Computed values

## Rb2InGe4As7 (space group Cm)
r2SCAN results
shear modulus of elasticity: 17 GPa
Young's modulus: 41 GPa

## manganese cobalt silicide (Mn₃Co₄Si) (space group I4/mmm)
r2SCAN results
shear modulus of elasticity: 127 GPa
Young's modulus: 319 GPa

## copper cobalt oxide (Cu₂CoO₄) (space group Fd3̄m)
r2SCAN+U results
shear modulus of elasticity: 65 GPa
Young's modulus: 175 GPa

## melilite-type Ca₂BeSi₂O₇
r2SCAN results
shear modulus of elasticity: 67 GPa
Young's modulus: 168 GPa

## ZnInGeAs₃ (space group C222)
r2SCAN results
shear modulus of elasticity: 37 GPa
Young's modulus: 92 GPa

## sodium magnesium vanadium oxide (NaMgVO₄) (space group Pnma)
r2SCAN+U results
shear modulus of elasticity: 43 GPa
Young's modulus: 112 GPa

## HfB12 (space group Fm-3m)
r2SCAN results
shear modulus of elasticity: 215 GPa
Young's modulus: 497 GPa

## bismuth platinum telluride (BiPtTe) (space group P2₁3)
r2SCAN+rVV10 results
shear modulus of elasticity: 38 GPa
Young's modulus: 102 GPa